Simulation summary

Formula; Symmetry; Method; Result
FrNaSe; #129; HSE06; calculated band-gap energy 2.54 eV
Cd5MgS4SeTe; #8; WC; alloy formation enthalpy from the Cm parent compounds MgCd5S4Te2 and MgCd5S4Se2 3.921 meV per atom